Computed values

Formula & Symmetry & Case & Functional & Remark & Conduction-band effective mass [m_0] \\
\hline
alpha-As & - & ultrathin sheet, number of layers: 1 & rVV10 & - & 0.23 \\
orthorhombic ScSeCl & Pmmn & ultrathin sheet, 2L & EV93 & - & 1.20 \\
hexagonal Al$_{2}$AuAgO$_{4}$ & P$\bar{6}$m2 & - & vdW-DF-C09 & - & 0.51 \\
monoclinic Tl$_{2}$TeCl$_{2}$Br$_{4}$ & C2/m & - & WC & - & 0.59 \\
tetragonal MoAgLiO$_{4}$ & I$\bar{4}$ & - & DFT (PBEsol) & - & 0.91 \\
orthorhombic Sc$_{2}$AsPO$_{8}$ & Amm2 & - & r2SCAN meta-GGA & - & 1.06 \\
orthorhombic Sc$_{2}$S$_{2}$Te & Immm & - & DFT (PBEsol) & - & 0.51 \\
monoclinic Sn$_{4}$Ge$_{6}$S$_{2}$Te$_{7}$Se & Pm & - & optB86b-vdW & doubtful: the gap is so narrow that the bands may be inverted & 0.15 \\
monoclinic Pt$_{2}$ZrSe$_{5}$Te & Cm & ultrathin sheet, number of layers: 1 & r2SCAN+D3(BJ) & - & 0.53 \\
monoclinic InSc$_{2}$LuYN$_{5}$ & C2 & - & r2SCAN meta-GGA & doubtful & 0.41 \\
orthorhombic CoPTe & Pca2$_{1}$ & - & r2SCAN meta-GGA & - & 1.13 \\
Al3GaSn4Te4 & Pm & - & HSE06+D3(BJ) & doubtful: the gap is so narrow that the bands may be inverted & 0.42 \\
triclinic Se$_{3}$S$_{5}$ & P1 & - & TASK & doubtful & 0.84 \\
K2NiTe2 & C2/m & - & r2SCAN meta-GGA & - & 0.54 \\
Sr4Ca4SiGe3 & I4mm & - & r2SCAN meta-GGA & - & 0.38 \\
orthorhombic Rb$_{2}$TeSe$_{2}$ & Cmc2$_{1}$ & - & SG4 & - & 0.56 \\
rhombohedral CdAt$_{2}$ & R$\bar{3}$m & ultrathin sheet, 4L & PBEsol+D3 & - & 0.13 \\
Al5PSb4 & R3m & - & N12 & - & 0.16 \\
rhombohedral Mo$_{2}$Nb$_{2}$O$_{11}$ & R$\bar{3}$m & - & rVV10 & - & 0.69 \\
orthorhombic SnLiBr$_{3}$ & Cmc2$_{1}$ & ultrathin sheet, 2L & vdW-DF2 & - & 0.59 \\
orthorhombic SrLi$_{2}$AsH & Cmcm & - & HSE06 hybrid DFT & - & 0.73 \\
tetragonal Al$_{2}$GaAsSb$_{2}$ & I$\bar{4}$m2 & - & r2SCAN+D3(BJ)-ATM & - & 0.11 \\
NaSrBO3 & C2/m & - & r2SCAN meta-GGA & - & 0.51 \\
orthorhombic Pb$_{4}$Ca$_{2}$Te$_{2}$Se$_{3}$S & Pmmm & - & LAK & - & 0.26 \\